[DFT-PBEsol] TaWMoN3 (tantalum tungsten molybdenum nitride) [P3], Ru(Mo), 1-in-6 replacement: density of states within about 0.4 eV of the Fermi level = 0.485 states/eV per atom
[DFT-PBEsol] WPt6Ni intermetallic [P4/mmm], V(Pt)^0 (next to 8 Pt and 4 W), 32-atom host supercell: density of states within about 0.4 eV of the Fermi level = 1.087 states/eV per atom, spin polarisation near the Fermi level = -8.01 %, largest spin moment on one atom = 0.235 μB
[LAK] Mg7Zn intermetallic [P3m1]: density of states within about 0.4 eV of the Fermi level = 0.306 states/eV per atom
[SOGGA] La6Ru2Zn [C2/m]: density of states within about 0.4 eV of the Fermi level = 1.020 states/eV per atom